DFT results

| crystal | space group | case | theory | remark | result |
|---|---|---|---|---|---|
| monoclinic HfO2 | P21/c | Nb on Hf's site next to interstitial N, charge +1, spin 1/2, about C1 symmetry, nucleus: O with 1 N at 1.33 Å, 1 Nb at 2.03 Å and 2 Hf at 2.52 to 2.75 Å, part of the defect, 1.33 Å from the atom with the most spin | r2SCAN on HSE06 geometries | this charge is never the stable one | nuclear quadrupole coupling constant of ¹⁷O -8.40 MHz; Voronoi spin population of the atom 0.330 electrons |
| rutile GeO₂ | P4₂/mnm, #136 | Co_Ge, charge 0, spin 1/2, about D2h symmetry, nucleus: O with 2 Ge at 1.86 to 1.91 Å and 1 Co at 1.87 Å, 1.87 Å from the atom with the most spin, mean of 4 alike | r2SCAN on HSE06 geometries | - | nuclear quadrupole coupling constant of ¹⁷O 8.30 MHz; Voronoi spin population of the atom 0.019 electrons |
| cubic Y₂O₃ | Ia3̄, #206 | Hᵢ-Hᵢ, charge -1, spin 1/2, about C3 symmetry, nucleus: O with 4 Y at 2.26 to 2.35 Å and 1 H at 2.40 Å, 2.4 Å from the atom with the most spin, mean of 3 alike | r2SCAN on HSE06 geometries | this charge is never the stable one | nuclear quadrupole coupling constant of ¹⁷O -1.22 MHz; Voronoi spin population of the atom 0.082 electrons |
| zircon-type ZrSiO₄ | - | V_O-V_O, charge -1, spin 1/2, about C2 symmetry, nucleus: O with 1 Si at 1.63 Å and 2 Zr at 2.14 to 2.27 Å, 4.03 Å from the atom with the most spin, mean of 2 alike | DD-PBE0 on HSE06 geometries | this charge is never the stable one; the sign means little, as η is near 1 | nuclear quadrupole coupling constant of ¹⁷O -2.70 MHz |
| ZrHfO₄ | Pc, #7 | La_Zr-Ti_Hf, polar orthorhombic phase, Hf and Zr in alternate (001) planes, charge -2, spin 1/2, about C1 symmetry, nucleus: O with 1 Ti at 1.92 Å, 1 Hf at 2.03 Å and 1 La at 2.40 Å, 1.92 Å from the atom with the most spin | r2SCAN on HSE06 geometries | - | nuclear quadrupole coupling constant of ¹⁷O 1.13 MHz; Voronoi spin population of the atom -0.003 electrons |
| β-Ga₂O₃ | C2/m, #12 | Fe_Ga-Liᵢ, charge +1, spin 5/2, on the Ga site with 6 O at a mean 2.00 Å, about C1 symmetry, nucleus: O with 1 Li at 1.83 Å, 2 Ga at 1.87 to 2.04 Å and 1 Fe at 2.00 Å, 2.0 Å from the atom with the most spin | r2SCAN on HSE06 geometries | - | nuclear quadrupole coupling constant of ¹⁷O 4.16 MHz; Voronoi spin population of the atom 0.124 electrons |
| corundum (Al₂O₃) | - | Ge_Al-Hf_Al, charge -1, spin 1/2, about C3 symmetry, nucleus: O with 4 Al at 1.86 to 1.98 Å, 3.02 Å from the atom with the most spin, mean of 3 alike | r2SCAN on HSE06 geometries | - | nuclear quadrupole coupling constant of ¹⁷O 2.18 MHz; Voronoi spin population of the atom 0.030 electrons |
| wurtzite AlN | P63mc | Ga on Al's site next to O on N's site, charge 0, spin 1/2, about Cs symmetry, nucleus: O with 3 Al at 1.81 to 1.83 Å, part of the defect, 2.51 Å from the atom with the most spin | r2SCAN on HSE06 geometries | this charge is never the stable one | nuclear quadrupole coupling constant of ¹⁷O 3.01 MHz; Voronoi spin population of the atom 0.153 electrons |
| 4H-SiC | - | Mg_Si-O_C, 4H polytype, charge -1, spin 1/2, on the hexagonal site of C and the quasi-cubic site of Si, about Cs symmetry, nucleus: O with 2 Si at 1.75 Å and 1 Mg at 2.05 Å, part of the defect, 2.59 Å from the atom with the most spin | r2SCAN on HSE06 geometries | - | nuclear quadrupole coupling constant of ¹⁷O -4.72 MHz; Voronoi spin population of the atom 0.031 electrons |
| monoclinic ZrO2 | P21/c | Sc on Zr's site next to Ti on Zr's site, charge 0, spin 1/2, about C1 symmetry, nucleus: O with 3 Zr at 2.04 to 2.18 Å, 2.9 Å from the atom with the most spin | r2SCAN on HSE06 geometries | a lower, rearranged state exists | nuclear quadrupole coupling constant of ¹⁷O -0.99 MHz; Voronoi spin population of the atom 0.037 electrons |